Computed values

With MACE-MPA-0 (machine-learned potential), we obtain for Sb4SiSe2S6 (space group R3m) an average volume per atom of 27.7 Å^3/atom.
With DFT (PBEsol), we obtain for a Sr dopant on a Eu site in Au5Eu (space group P6/mmm) (substituted fraction x = 1/6) a density of states within about 0.4 eV of the Fermi energy of 1.346 states/eV per atom, a spin polarisation in the vicinity of the Fermi level of 75.08 %, a net spin magnetic moment per cell of 34.85 Bohr magnetons and a largest local magnetic moment (spin contribution) of 6.809 Bohr magnetons.
With rev-vdW-DF2, we obtain for the RuLa(11-20) surface (space group P6_3/mmc) (4.9 Å thick film) (remark: doubtful: it includes the strain energy of another functional's geometry) an E_surf of 1.13 J m-2.
Calculations on a Se dopant on a P site in CdPd5P (space group P4/mmm) (substituted fraction x = 1/4) with DFT (PBEsol) yield a substitution energy E_sub of 1.32 eV.
Calculations on a thin film exposing the (100) face of Bi2AuSr (slab thickness of about 7 Å, surface indexed in the ordered cell) with BEEF-vdW (remark: doubtful) yield a density of states within about 0.2 eV of the Fermi energy of 0.612 states/eV per atom.
Calculations on Bi3AuNi (space group P2_1/m) with MACE-MPA-0 (machine-learned potential) yield a formation energy per atom of -0.06 eV atom⁻¹.
With DFT (PBEsol), we obtain for Li4SSe (space group P4/mmm) a formation energy per atom of -1.29 eV atom⁻¹.
Calculations on rock-salt SnSe (space group Fm-3m) with mBJ (remark: doubtful: the k-points may have missed a band edge, or a crossing of bands) yield a calculated HOMO-LUMO energy gap ΔEHL of 0.102 eV.